Hf(NH3)I(ads) → Hf(NH3)(ads) + I(ads) on HfN(100) with mixed Hf/N termination
functional: rev-vdW-DF2
remark: this method puts whole depositions too far uphill
reaction energy E_rxn, non-interacting separate adsorbates: 0.58 eV

α-cristobalite SiO2(101) with a single-silanol density of 4.9 nm⁻², reaction O-InMe2* + OH → O-InMe(OH)* + Me (ligand's substitution by a radical; following O-H* + InMe3 → O-InMe2* + CH4; the grafted In is bonded to one O and one OH of the surface), simulation box cross-sectional area: 1.63 nm2
functional: rev-vdW-DF2//r2SCAN+rVV10
remark: not checked against measurements
overall reaction energy ΔE (isolated reactants → isolated products): -1.30 eV
ΔE from infinitely separated reactants to infinitely separated products for the best of the sites tested: -1.49 eV
ΔE (separated reactants → adsorbed products, before desorption): -1.60 eV
gaseous product desorption energy: 0.30 eV

a-La2O3, reaction La-O + HBr → La-Br + H-O of one molecule with one La-O bond, for one 2.48 Å La–O linkage taken as typical, its attacked La having 7 bonds to O and its outgoing O bridging 4 La at 93°, 98° and 103° to the linkage
functional: r2SCAN+rVV10
remark: this method missed its lab check on reaction energies; a learned potential made the glass; other bonds change too; the search is unsure in glasses with a metal; the molecule falls apart with no barrier; the attacked bond doesn't fully break; includes a lasting rearrangement of the glass
reaction energy ΔE referenced to the isolated molecule and the bare glass, negative if favorable: -1.12 eV

LaF3 (0001), ligand transfer F* + AlCl(CH3)2 → CH3* + AlFCl(CH3), which hands CH3 to a top La atom (originally bonded to 9 F; already with 2 CH3 in place of as many F), periodic surface cell, 1.33 nm² in area
functional: HSE06-D3(BJ)//r2SCAN+rVV10
remark: not checked against measurements; the ligand ends on another atom
overall reaction energy, separated reactants to separated products: 1.00 eV
E_des of the gaseous product: 2.11 eV

elementary step AlH(CH3)2* → Al(CH3)2* + H* over Al/Co-terminated CoAl(110) with 14.3 Al adatoms per nm², slab area 0.91 × 10⁻¹⁴ cm² per cell
functional: r2SCAN+rVV10//rev-vdW-DF2
remark: this method puts whole depositions too far uphill; it may split as it lands; an adsorbed state may be short-lived; the slab's lower magnetic state isn't used
reaction energy E_rxn, non-interacting separate adsorbates: 0.23 eV

H-transfer step from adsorbed HCHO to the Ir(100) surface, HCHO* → HCO* + H*
functional: optB88-vdW//rev-vdW-DF2
remark: not checked against measurements
reaction energy E_rxn, non-interacting separate adsorbates: -0.75 eV

the reaction CH3CH2OH* → CH3CHOH* + H* on Ru(0001) precovered with 9.8 O per nm², 1.02 nm² cell
functional: r2SCAN+rVV10//rev-vdW-DF2
remark: not checked against measurements
reaction energy E_rxn, non-interacting separate adsorbates: 0.75 eV

reaction Al(EtCp)I* → AlI* + (EtCp)* on Al-terminated Ni2Al3(10-11)
functional: RPBE//rev-vdW-DF2
remark: this method puts whole depositions too far uphill
reaction energy E_rxn, non-interacting separate adsorbates: -0.81 eV